First-principles data

At the HSE06 level, the complex formed by an O vacancy and an Al atom occupying a La lattice site in hexagonal La<sub>2</sub>O<sub>3</sub> (charge -1, spin 1/2, on the O site with 4 La at a mean 2.39 Å, about Cs symmetry, nucleus: La with 6 O at 2.38 to 2.84 Å, with the most spin, mean of 2 alike) (remark: hardly checked against measurements for such a metal; the orbital term is left out, and may be large; the isotropic part lacks core polarization) shows a ¹³⁹La Fermi contact hyperfine coupling of 72.6 MHz and an axial component T of the ¹³⁹La A-tensor (A∥ = a<sub>iso</sub> + 2T) of 14.0 MHz.